gas-phase reaction cyclo[CH2CH2CH2CH2CH2] → cyclo[CH2CH2CH2CHCH] + H2 by transition-state theory on PBE0-D3(BJ) with Lindemann falloff (remark: the same calculation in ωB97M-V missed its lab check on main-group rates) → log10 k (s⁻¹) at 300 °C in 100 Pa N$_{2}$ -28.9
SiC in #186, quadruple Shockley fault with Zhdanov notation (4,4) on (0001), 4H polytype, Zhdanov numbers counted towards the Si face by r2SCAN → expansion normal to the fault plane -0.015 Å, electron potential-energy step across the fault, towards the cation face -0.257 eV
gas-phase H⁺ formation via e⁻ + OH → O + H⁺ + 2e⁻ by PBE0-D3(BJ)//ωB97X-D3(BJ) (remark: not checked against measurements) → 0 K thermochemical threshold energy 17.95 eV
the reaction Rh(CH3C(CH2)CH3)Cl2* → RhCl2* + CH3C(CH2)CH3* on Al/Rh-terminated RhAl(110) by r²SCAN+rVV10//rev-vdW-DF2 (remark: this method puts whole depositions too far uphill) → reaction energy with each species adsorbed separately -0.20 eV
1.85 at.% Sb-substituted Si (Fd-3m, impurity density 9.2×10²⁰ cm⁻³), periodic array of neutral dopants, at the undoped r2SCAN lattice, no spin-orbit coupling by r2SCAN (remark: not checked against measurements) → dopant scattering strength for electrons 0.14 eV from the band edge at scattering vector 1.09 Å⁻¹, as rms matrix element times cell volume 23 eV Å³
gas-phase reaction WO2(OtBu)2 → WO2(OH)(OtBu) + Me2C=CH2 by ωB97M(2)//ωB97M-V (remark: not checked against measurements) → enthalpy of activation at 298 K (one step) 182.3 kJ/mol
the aqueous cleavage of the Si-Si bond of Si(OH)3-SiH3 (a cluster model of silicon) by water (helped by F⁻), 3 further explicit waters, etchant at 1 mol/L, associative path by ωB97M-V/SMD//B3LYP-D4 (remark: this method missed its lab check; the change with temperature is unreliable) → activation free energy at 80 °C (largest rise from the reactants or any earlier minimum) 82.9 kJ/mol, base-10 logarithm of the per-bond Eyring rate in s⁻¹ at 80 °C and an etchant concentration of 1 mol L⁻¹ 0.6
NbF$_{4}$ adsorbate on NbSi$_{2}$(10-12), Si-terminated by r²SCAN+rVV10//rev-vdW-DF2 (remark: the same calculation in rev-vdW-DF2 missed its lab check on binding energies; some starts fell apart, so it may be short-lived) → Gibbs adsorption energy within the harmonic approximation at 200 °C and 10 Pa -0.91 eV, Gibbs adsorption energy within the harmonic approximation at 300 °C and 10 Pa -0.64 eV, Gibbs adsorption energy within the harmonic approximation at 400 °C and 10 Pa -0.37 eV
(111) surface of iridium with 25% of its fcc hollows occupied by oxygen in a 2×2 superstructure, B atom (in B2H4; bonded to 4 H and B) of reacted B2H6 (split into B2H4 (on Ir and O) and 2 × H (on Ir)), coverage 0.98 per nm² by r²SCAN+rVV10 (remark: other products may be lower) → length of the shortest boron–hydrogen bond 1.19 Å, longest B-H bond distance 1.28 Å, r(B-B) 1.78 Å, height h above the top non-H atom of the adsorbate-free slab 2.4 Å
Pca2₁ Hf$_{0.5}$Zr$_{0.5}$O$_{2}$ with 3.12% Ge on the cation sites, stress-free, one quasi-random Zr16Hf15GeO64 cell, lowest unconstrained path found for polarization reversal in 32 formula units by r²SCAN+rVV10 → volume per cation at the transition state 33.54 Å3, calculated band gap (at the transition state) 4.74 eV
quartz (SiO$_{2}$) in #154, nitrogen–gallium defect pair (NO–GaSi), charge -1, C1 symmetry, local vibrational mode: the only one, mainly a stretch of Si-N, in a phonon gap by RPBE at r²SCAN's lattice (remark: its lab check passed, but had no case like this) → harmonic frequency ω 958 cm⁻¹
bare Rh(111), F atom (bonded to C; one of 6 alike) of intact adsorbed hexafluoroacetylacetone (enol), coverage 1.01 per nm² by r²SCAN+rVV10 → interatomic distance between bonded F and C atoms 1.34 Å, height h above the top non-H atom of the adsorbate-free slab 2.9 Å